Calculated properties

(0 0 1) potassium hexafluoroarsenate surface in #12, t_film = 16.8 Å by LDA (remark: doubtful: it includes the strain energy of another functional's geometry) -> surface energy 0.10 J/m²
Co2PdNi2 in R-3m, (10-11) surface, 8.8 Å film by r²SCAN -> work function 4.57 eV